Simulation summary

1. half-Heusler RhZrSb: HSE06 computed band gap E_g 1.55 eV
2. LiRb4SiO4 in I-4, #82: PBE formation energy per atom -1.79 eV atom⁻¹